First-principles data

[r2SCAN+rVV10 with HSE06 band edges] tetragonal ZrO2(001)/SiO2(001) [P41212] stack: valence offset (film less substrate) = 0.664 eV, conduction offset (film less substrate) = -1.20 eV